Na on the Ga site in GaAlSb2 in P-4m2, tetragonal (ordered phase of the alloy) was studied in HSE06, where its nearest-neighbour Na–Sb distance, charge state 0 equals 2.88 Å, its off-center displacement of Na (charge state 0) equals 0.46 Å, its nearest-neighbour Na–Sb distance, charge state -1 equals 2.86 Å and its off-center displacement of Na (charge state -1) equals 0.44 Å.

Within HSE06, Rh on the C site in silicon carbodiimide nitride in Aea2, orthorhombic is found to have a full width at half maximum of the emission band at 300 K for hole capture at charge -1 of 0.75 eV.

the binding of C2O4²⁻ to [Ir(H2O)6]³⁺ in water to give [Ir(C2O4)(H2O)4]⁺ and 2 H2O (ligand, in any protonation state: oxalate) was studied in ωB97M-V/SMD//B3LYP-D4 with no outer waters (remark: this method missed its lab check; the method's mean absolute error on like measurements is 9.3 log units), where its log K for binding at 25 °C equals 26.5 and its standard Gibbs free energy change for the reaction at 25 °C equals -151.4 kJ/mol.

Within r²SCAN, an O atom (bonded to 1 Ga and 2 Zn; 2.83 Å from the defect) at interstitial H (charge +1; as a hydroxyl; nearest metals Zn at 2.5 Å, Ga at 2.5 Å, Zn at 2.5 Å, Zn at 2.6 Å and Zn at 2.7 Å) in amorphous oxide of Ga and Zn in the atomic ratio 1:5 (remark: not checked against measurements; a learned potential made the glass; without the cell's charged background, about 0.2 eV higher per unit of positive charge; with the core hole its sign may differ) is found to have an initial-state O 1s core-level shift (CLS) from the mean O binding energy in the defect-free film of -0.25 eV and a defect-induced initial-state shift in the O 1s binding energy of the same atom of 0.22 eV.

A vanadium substitutional in germanium (at the measured lattice, charge -1, spin 1, about Td symmetry, nucleus: V with 4 Ge at 2.46 to 2.47 Å, part of the defect and with the most spin) was studied in HSE06 (remark: not checked against measurements), where its CQ(⁵¹V) equals 0.00 MHz.

Within r²SCAN on PBEsol geometries, the amorphous phase of Ir60Ta15N25 (melt-and-quench method) (remark: its elements have begun to separate, so it may depend on the cell's size; a learned potential made the glass) is found to have an electronic density of states at the Fermi energy of 0.62 states/(eV atom).

gaseous SiF3I (name: trifluoroiodosilane) was studied in binary-encounter-Bethe (BEB) theory on G0W0 levels//ωB97X-D3(BJ) (remark: not checked against measurements), where its E(σ_max) for electron-impact ionization equals 83 eV.

Within r²SCAN+rVV10, antipolar orthorhombic Pbca Hf0.5Zr0.5O2 with cation fractions of 6.25% scandium and 6.25% phosphorus (unstressed, disorder represented by a single Hf14Zr14Sc2P2O64 quasirandom cell) is found to have an effective coordination number of P of 4.0, an average bond length of P of 1.563 Å, an effective coordination number of O of 3.1 and an average bond length of O of 2.055 Å.

Within r²SCAN, N-site O at the (10-12) twin boundary in TaN (WC structure type) (N substitutional site, 1.6 Å off the boundary plane, 1 solute/0.69 nm²) (remark: not checked against measurements) is found to have a bulk-to-segregation-site energy difference for the solute, substitutional in bulk TaN as reference (negative = exothermic segregation) of -0.82 eV.

Within ωB97M-V/SMD//B3LYP-D4, HF2⁻-mediated Si–O bond scission in the SiO2 model cluster SiF3-OSiH3 in water (1 M etchant, 6 more waters treated explicitly, associative channel) (remark: this method missed its lab check) is found to have an electronic energy ΔE of the prereaction complex referenced to the free reactants of -23.9 kJ/mol, an electronic energy of the first transition state (Si–F bond formation with hydrogen transfer) with respect to the isolated reactants of -18.6 kJ/mol, an Eel(INT1, adduct) − Eel(separated reactants) of -75.2 kJ/mol, an Eel(TS2) − Eel(separated reactants) for Si-F bond formation and H transfer of -56.7 kJ/mol, an Eel(INT2, adduct) − Eel(separated reactants) of -104.5 kJ/mol and an electronic energy of the third saddle point (H transfer) relative to the separated-reactant limit of -103.2 kJ/mol.

Within HSE06, Sn on Zn's site near the interface of amorphous Al2O3 on amorphous InGaZn4O7 (2.7 Å into the amorphous InGaZn4O7 from interface 2, at a site bonded to 4 O, Fermi level at the VBM of amorphous InGaZn4O7, against grey Sn and hcp Zn) (remark: one site in one model; a hybrid's energy for a metal is a doubtful reference; not checked against measurements) is found to have an E^f (q = +2) of -3.29 eV and an E^f (q = +1) of -0.16 eV.

Ru(hfac)2(CO)2 adsorbed on Ru(0001) precovered with 3.8 NH per nm² (1.59 nm² cell, hfac: hexafluoroacetylacetonate) was studied in r²SCAN+rVV10//rev-vdW-DF2 (remark: the same calculation in rev-vdW-DF2 missed its lab check on clean surfaces), where its adsorption energy E_ads (negative = bound) equals -3.67 eV and its coverage-induced change in adsorption energy from the clean surface (positive if weaker) equals 0.79 eV.

Within rev-vdW-DF2, Al(C2H5)3 adsorbed on Al-terminated RuAl(100) with 3.1 Cp groups per nm² adsorbed beforehand (1.61 nm² surface supercell) (remark: this method missed its lab check on clean surfaces) is found to have an adsorption energy E_ads (negative = bound) of -0.86 eV.

Within harmonic transition-state theory on r²SCAN+rVV10//rev-vdW-DF2, Si3H8* → SiH3SiHSiH3* + H* on the Si-terminated tetragonal WSi2(112) surface with 9.6 CO/nm² preadsorbed (1.24 nm² surface supercell) (remark: the same calculation in rev-vdW-DF2 missed its lab check on clean surfaces' barriers; the surface itself rearranges; the layer rearranges into a lower form than its reference; the layer has a lower arrangement that the search missed; counts from the reactant's rearranged layer; the top may be too high, as its layer is in a higher form than the reactant's; the search may have missed a lower arrangement of the layer; may include a further rebuilding of the surface; the layer is metastable) is found to have a lg(k_fwd/s⁻¹) at 200 °C of -14.4, a lg(k_fwd/s⁻¹) at 300 °C of -9.8 and a lg(k_fwd/s⁻¹) at 400 °C of -6.6.

Within rev-vdW-DF2, HCOOH(ads) → HCOO(ads) + H(ads) on Mo(321) at a PhEt precoverage of 1.2 nm⁻² (1.67 nm² cell, PhEt: ethylbenzene) (remark: this method missed its lab check on clean surfaces' barriers; any barrier to entering the layer is left out) is found to have a transition-state energy relative to the gas-phase reactant of -1.37 eV.

One N2 molecule in Y2O3 glass (at one cell's bottleneck, in a ring of 4 Y and 4 O atoms, centred 1.33 Å from the nearest atom of the undisturbed glass, closest contact N to O 2.00 Å, at the transition state) was studied in r²SCAN+rVV10 (remark: a learned potential made the glass; bonds of the glass change; the gas is partly an ion, which semilocal DFT favours; a lower path may be missing), where its molecular Bader charge equals -0.39 e, its bond length r of the molecule equals 1.135 Å, its maximum atomic displacement of the glass equals 1.50 Å and its distortion energy of the glass matrix equals 2.19 eV.

Within LAK on r²SCAN geometries, an O atom (bonded to 3 In and 1 Zn; 3.00 Å from the defect) at an O vacancy holding one H (charge -1; as H on metal; the missing O was bonded to 3 In and 1 Zn; nearest metals In at 1.9 Å, In at 2.1 Å, In at 2.6 Å, Zn at 2.7 Å and In at 2.9 Å) in amorphous In-Zn oxide (In:Zn = 2:1) (remark: such values missed their lab check; a learned potential made the glass; it may ionize in a larger cell; metals trap two of the electrons, and in HSE06 such forms are almost never as stable as charge +1) is found to have a ¹⁷O quadrupole coupling C_Q (eQV_zz/h) of 1.04 MHz.

The reaction C=C + HBr → C(Br)-CH of one molecule with one C=C bond in a-C:H network whose H atomic fraction is 36% (represented by C96H54) (at one 1.34 Å bond picked as typical, with the attacked C bonded to 1 H and 2 C, and the double bond's other C to 3 C at angles of 113° and 127° to the bond) was studied in r²SCAN+rVV10 (remark: not checked against measurements; the glass is a bond-switching model), where its energy of the pre-reaction complex relative to the gas-phase molecule and the bare glass equals -0.11 eV.

Within r²SCAN+rVV10, a supported Pd4 cluster on the bare (10-10) facet of ZnO in the wurtzite (B4) structure (no chemical reaction with the support) (remark: this method missed its lab check; the flat form isn't level) is found to have an energy of the heaped or upright form relative to the flat-lying form of -0.29 eV.

Within rev-vdW-DF2, Al(N(CH3)2) adsorbed on Al-terminated NiAl(100) (remark: this method missed its lab check) is found to have an energy of formation from Al(s), CH4(g), NH3(g) and H2(g) of 0.28 eV.

Within r²SCAN+rVV10, Si2Cl6 adsorbed on hydroxylated β-Ga2O3(010), with 5.8 terminal OH and 5.8 bridging OH per nm² (coverage 0.73 per nm², reacted: split into Si2Cl5 (on O) and Cl (on Ga), 1 Si-Cl bond opened) (remark: not checked against measurements; other products may be lower) is found to have an adsorption energy with surface reaction, referenced to the gas-phase molecule (exothermic negative) of -2.07 eV.

A Ga–Si defect pair (Ga_Al–Si_Al) in α-alumina in R-3c, rhombohedral (charge state -1) was studied in r²SCAN, where its mean Bader charge on 3 O atoms at 4.6 Å from the defect centre equals -1.67 e.

A Ga–Si defect pair (Ga_In–Si_In) in c-indium oxide (charge +1, C1 symmetry, local vibrational mode: the 2nd highest of 4 found about its light atoms, mainly a stretch of O-Si) was studied in r²SCAN (remark: its lab check passed, but had no case like this), where its harmonic wavenumber ν̃ equals 761 cm^-1 and its wavenumber ν̃ in the harmonic approximation (Si-30 replacing Si-28 on the defect's Si site) equals 753 cm^-1.

A surface W atom (bonded to 10 W, and to Cl of the adsorbate; level with the adsorbate-free surface's top heavy atom; one of 2 alike) beside the adsorbed product of the step TiCl4 → TiCl3* + Cl* on bare (110)-oriented tungsten surface (at a coverage of 0.88/nm²) was studied in r²SCAN ΔSCF on r²SCAN+rVV10 geometries (remark: its lab check passed, but had no case like this; the product may have lower forms), where its BE(W 4f7/2) relative to the Fermi edge with single-line experimental calibration equals 31.23 eV, its W 4f7/2 CLS relative to the substrate component equals -0.16 eV, its W 4f7/2 core-level shift excluding final-state screening, relative to the same line of the substrate equals 0.03 eV and its relaxation contribution to the W 4f7/2 chemical shift with respect to the substrate peak equals -0.19 eV.